When RbNaZn₂P₂ (P4mm) is calculated with r2SCAN+D3(BJ), the computed lowest direct bandgap is 1.078 eV.
We ran HISS on Hg₅S₂Se₂Te (R3m) and found that its computed electronic band gap is 0.0 eV.
We ran GGA-PBEsol on Sr4Li3AgAs4 (Imm2) (remark: doubtful) and found that its ε(0) is 25.
We ran PET-MAD-S 1.6 (machine-learned potential) on Rb₂SeCl₄Br₂ (I4/mmm) and found that its single-crystal elastic constant C44 is 10.19 GPa, its Poisson's ratio (Voigt–Reuss–Hill average) is 0.273, its longitudinal wave velocity of the polycrystalline aggregate is 2.687 km s⁻¹, its aggregate shear-wave velocity VS is 1.500 km s⁻¹ and its elastic Debye temperature θD is 159.6 K.
When wurtzite BN (+1.2% axial strain in the [112̄0] direction) is calculated with r²SCAN, the strain-induced change in total energy is 2.333 meV/atom and the applied uniaxial stress (σ > 0 for tension) is 11.03 GPa.
When Ti₃V₃C₂N₄ (P3m1) is calculated with LDA (VWN), the DOS within ~0.4 eV of EF is 0.485 states/eV per atom.
When MgHgZn₃S₅ (R3m) is calculated with GGA-PBEsol (remark: without LO-TO splitting), the highest optical phonon frequency at Γ is 386 cm^-1.
We ran r2SCAN+rVV10 on HfZrTi₂S₈ (P3m1) and found that its lowest zone-center optical phonon frequency (negative if imaginary) is 20.49 cm^-1.
We ran MACE-MPA-0 (machine-learned potential) on Ta₃TiVN₅ (P3m1) and found that its VRH shear modulus G is 116.9 GPa, its Hill-averaged Young's modulus is 310.7 GPa, its single-crystal elastic constant C11 is 562.1 GPa, its single-crystal elastic constant C12 is 211.2 GPa, its single-crystal elastic constant C13 is 138.7 GPa and its single-crystal elastic constant C33 is 624.8 GPa.
When Fe₄Ag₅ (I4/mmm) is calculated with GGA-PBEsol, the average volume per atom is 15 Å³ per atom.
We ran HSE03 on FrPtF₆ (R3̄m) (remark: doubtful: the cell isn't fully relaxed) and found that its DOS within ~0.2 eV of EF is 0.693 states/eV per atom.
When Ge2N2O (Cmc21) (+1% uniaxial strain along [010]) is calculated with r²SCAN, the computed lowest direct bandgap is 3.491 eV.
We ran WC on Ir₆Cd₃Al₂Ga (Cmmm) and found that its DOS within ~0.4 eV of EF is 0.463 states/eV per atom.
We ran r²SCAN on In4GaPAs4 (R3m) (+3% biaxial strain in the (0001) plane) and found that its average volume per atom is 28 Å³ per atom.
When CsTiO6I (P312) (-2% biaxial strain in the (0001) plane) is calculated with HSE, the computed electronic band gap is 3.9 eV.
When Sr₃CaAg₆In₂ (Pm) is calculated with PET-OMat-S (machine-learned potential), the aggregate shear-wave velocity VS is 1.450 km s⁻¹ and the elastic Debye temperature θD is 162.4 K.